DFT results

Formula, System, Functional, Remark, Thermochemical onset at 0 K [eV]
"e + MoF(NH2) → NH2 + MoF+ + 2e (dissociative ionization, gas phase)", -, B2GP-PLYP-D3(BJ)//ωB97X-D3(BJ), not checked against measurements, 11.45
dissociative electron attachment to gas-phase Zr(GeH3)Cl3 yielding Cl⁻ and Zr(GeH3)Cl2, -, r2SCAN-D4//ωB97X-D3(BJ), not checked against measurements, 1.58
gas-phase dissociative electron attachment e⁻ + Mo(allyl)(CO) → Mo(allyl)⁻ + CO, -, PBE0-D3(BJ)//ωB97X-D3(BJ), not checked against measurements; a ground state's spin is unsure, 1.06
gas-phase dissociative ionization e⁻ + In(CH2SiMe3)Cl2 → In(CH2SiMe3)Cl + Cl⁺ + 2 e⁻, -, PBE0-D3(BJ)//ωB97X-D3(BJ), not checked against measurements, 16.82
dissociative electron attachment to gas-phase CHFI2 yielding I⁻ and CHFI, -, PBE0-D3(BJ)//ωB97X-D3(BJ), not checked against measurements, -0.93
the gas-phase dissociative ionization e⁻ + AlCl3(OH2) → AlCl2(OH2) + Cl⁺ + 2 e⁻, -, PBE0-D3(BJ)//ωB97X-D3(BJ), not checked against measurements, 18.07
gas-phase dissociative electron attachment e⁻ + LuMe3 → LuMe2⁻ + CH3, -, ωB97M-V//ωB97X-D3(BJ), not checked against measurements, 1.93
H⁻ + SiH2(NCO)⁺ ion-pair channel of gas-phase SiH3(NCO) under electron impact, -, r2SCAN-D4//ωB97X-D3(BJ), not checked against measurements, 10.76
dissociative attachment process e + GeBrI2 → Br + GeI2⁻ in the gas phase, -, B2GP-PLYP-D3(BJ)//ωB97X-D3(BJ), not checked against measurements, -0.15
gas-phase DEA channel SiCl2(thf) + e⁻ → SiCl(thf)⁻ (weakly bound fragment complex) + Cl, thf: tetrahydrofuran, ωB97M-V//ωB97X-D3(BJ), not checked against measurements, 3.92
the gas-phase dissociative electron attachment e⁻ + Ge(SiMe3)Cl3 → GeCl3 + SiMe3⁻, -, B2GP-PLYP-D3(BJ)//ωB97X-D3(BJ), not checked against measurements, 2.70
gas-phase electron-impact dissociative ionization MoI5 + e⁻ → I⁺ + MoI4 + 2e⁻, -, PBE0-D3(BJ)//ωB97X-D3(BJ), "not checked against measurements; includes a large, rough spin-orbit shift", 11.10